Ba2HgSb2 in Cmc21 by r²SCAN+rVV10 -> 5p-projected electron count per Ba site in the occupied bands 6.0, centre of gravity of the occupied Ba 5p states with respect to the top of the valence band -13.60 eV, 5d-projected electron count per Hg site in the occupied bands 10, centre of gravity of the occupied Hg 5d states with respect to the top of the valence band -7.17 eV, 5s-projected electron count per Sb site in the occupied bands 1.8, centre of gravity of the occupied Sb 5s states with respect to the top of the valence band -8.60 eV
C16H14N2OS in P2_1, #4 by r²SCAN+rVV10 -> 2p-projected electron count per N site in the occupied bands 3.5, centre of gravity of the occupied N 2p states with respect to the top of the valence band -3.91 eV, 3p-projected electron count per S site in the occupied bands 3.9, centre of gravity of the occupied S 3p states with respect to the top of the valence band -2.92 eV